DFT results

## rhombohedral Al₅Zn₁₂Y₂ (R-3m)
r²SCAN results
absorption cross section per unit volume of a small sphere in water from 400 to 700 nm: 7.6 μm²/μm³
absorption cross section per unit volume of a small sphere in water from 700 to 1350 nm: 2.8 μm²/μm³